compound, symmetry, case, functional, remark, result
Nb12Pd3In, Pmmm, "neutral Nb vacancy (site 1 of 5), 32-atom cell", r2SCAN+SOC, -, electronic density of states near the Fermi level (within about 0.4 eV) 0.985 states/eV per atom
V₂Al₃, "P4/m, tetragonal", "(100)-oriented surface, 9.0 Å thick layer", HISS, -, electronic density of states near the Fermi level (within about 0.2 eV) 0.359 states/eV per atom
NbNiAs, "Pnma, orthorhombic", "(001)-oriented surface, 7.2 Å thick layer", DFT-r2SCAN, -, mean NN distance 2.425 Å; vertical distance between the film's topmost and bottommost nuclei 5.907 Å; shortest interatomic distance 2.286 Å
antimonselite (Sb₂Se₃), -, "freestanding sheet, 1 layer thick", rev-vdW-DF2, -, mean NN distance 2.727 Å; vertical height h between the lowest and highest atoms 6.344 Å; unit cell dimension a 4.014 Å; b 9.725 Å
Mg₂In₃, "R3̄m, rhombohedral", -, HISS, -, calculated energy gap 0.00 eV
Sc4Rh2AuCu, R-3m, "Pd substituting for Cu, 1 in 4", DFT-HSE06, -, ΔE_sub -1.42 eV
La₂Ni₃Ge, "P6̄m2, hexagonal", -, DFT-r2SCAN, -, electronic density of states near the Fermi level (within about 0.2 eV) 0.653 states/eV per atom
SrIr₆SiAs₃, "P6̄m2, hexagonal", "neutral vacant Ir site (10-fold site), cell size N_atoms = 33", r2SCAN+SOC, -, electronic density of states near the Fermi level (within about 0.4 eV) 0.393 states/eV per atom
Pt₃Cu₄, "R3m, rhombohedral", -, DFT-HSE06, -, calculated energy gap 0.00 eV
Fe₈Al₃, "R3̄m, rhombohedral", "(101̄1)-oriented surface, 6.9 Å thick layer", SevenNet-l3i5 (machine-learned potential), -, surface formation energy 1.97 J/m²
Ag₉Cu, "P4/mmm, tetragonal", "(110)-oriented surface, 4.1 Å thick layer", DFT-PBEsol, -, electron work function 4.61 eV
Nb₃MoAl₂C₂, "P3m1, trigonal", "vanadium-on-Nb substitution (site 1 of 3), site fraction 1/12", DFT-PBEsol, -, ΔE_sub 0.23 eV
La2Rh3CuAl4, P-4m2, "Mn substituting for Rh (4-fold site), 1 in 12", DFT-HSE06, -, ΔE_sub 2.05 eV
WSeTe, "Pmmn, orthorhombic", "As-on-Se substitution, site fraction 1/8", DFT-HSE06, -, calculated widest DOS gap near the Fermi level EF 0.678 eV; calculated E_gap (HOMO-LUMO) 0.000 eV
Sn3Ge5Si4, Pm, -, DFT-r2SCAN, -, electronic density of states near the Fermi level (within about 0.4 eV) 0.048 states/eV per atom
Sc₃NiAl₅, "P6̄2m, hexagonal", "(101̄0)-oriented surface, 5.8 Å thick layer", DFT-r2SCAN, -, electron work function 3.69 eV
ScAu2Al, Fm-3m, "(110) surface, 9.2 Å film", DFT-HSE06, -, electronic density of states near the Fermi level (within about 0.2 eV) 0.362 states/eV per atom
Sn3Ge2Si7, P3m1, -, DFT-HSE06, -, calculated widest DOS gap near the Fermi level EF 0.700 eV; calculated E_gap (HOMO-LUMO) 0.700 eV
LaRhPdSbAs, -, "slab model of the (100) surface, ~9 Å thick, indexed on the ordered crystal's axes, outermost Rh replaced by Ir", rMGGAC, -, electronic density of states near the Fermi level (within about 0.2 eV) 0.514 states/eV per atom
CaMnF₅, "C2/c, monoclinic", -, r2SCAN0, not the ground state, calculated E_gap (HOMO-LUMO) 4.281 eV; maximum site-projected spin moment 3.784 Bohr magnetons
ZrTa₃Al₂C₂, "P3m1, trigonal", "(112̄0)-oriented surface, 4.7 Å thick layer", DFT-r2SCAN, -, surface formation energy 2.63 J/m²
LaInO, "P4/nmm, tetragonal", "neutral H in an interstitial position, 24-atom cell, chemical potentials of the pure elements", r2SCAN+rVV10, doubtful: it includes the strain energy of another functional's geometry, energy of formation -0.18 eV
VNbO₄, "C2/m, monoclinic", "(001)-oriented surface, 6.2 Å thick layer", PBEsol+SOC, doubtful: it includes the strain energy of another functional's geometry, surface formation energy 0.79 J/m²
YAu2In, P63/mmc, "(11-20) surface, 9.4 Å film", DFT (LDA), -, electronic density of states near the Fermi level (within about 0.2 eV) 0.650 states/eV per atom
Hf₂Cr₃Mn, "R3̄m, rhombohedral", -, r2SCAN+rVV10, -, electronic density of states near the Fermi level (within about 0.4 eV) 0.699 states/eV per atom
In₄Al₃PAs₆, "R3m, rhombohedral", "neutral Al antisite on the As site (site 3 of 6), cell size N_atoms = 42", DFT-r2SCAN, "doubtful: the moment doesn't fit the electron count, so bands are partly filled on this k-mesh", total spin magnetic moment of the cell 0.667 Bohr magnetons; maximum site-projected spin moment 0.095 Bohr magnetons
Nb8Ru3IrCo12, R-3m, -, DFT-PBEsol, doubtful: the cell and its end members may not have kept one structure, alloy formation enthalpy from the R3̄m parent compounds Nb₂IrCo₃ and Nb₂RuCo₃ 0.679 meV/atom
Ta3Nb4C3N4, P3m1, "O substituting for N (site 2 of 4), 25% O", DFT-PBEsol, -, electronic density of states near the Fermi level (within about 0.4 eV) 0.359 states/eV per atom
HfTa₂TiSe₈, -, freestanding sheet, HISS, doubtful: the cell's symmetry or starting geometry may have kept it from a lower structure, electronic density of states near the Fermi level (within about 0.4 eV) 0.295 states/eV per atom
Ni3Ga2Al, P-3m1, -, DFT-r2SCAN, -, unit cell dimension a 4.063 Å; unit-cell parameter c 4.972 Å; crystal density 8.000 g/cm3; mean NN distance 2.476 Å; shortest interatomic distance 2.471 Å
Mg₅ZnGe₃O₁₂, "P1, triclinic", -, DFT-r2SCAN, -, me* 0.40 mₑ
SnSi5N8, Pm, "Ge substituting for Si (site 5 of 5), 1 in 10", evGW0@PBEsol, -, calculated widest DOS gap near the Fermi level EF 4.840 eV; calculated E_gap (HOMO-LUMO) 4.840 eV